Calculated properties

[r²SCAN] La5Zn4Ga (P4/mmm): magnetization = 0.018 T, electron spin polarisation at ε_F = 7 %